Simulation summary

* GaAl3P3As (R3m): LDA a-axis lattice constant 3.876 Å, c-axis lattice parameter 37.99 Å, ρ 3.210 g/cm³, avg. NN distance r_NN 2.360 Å, smallest interatomic separation 2.345 Å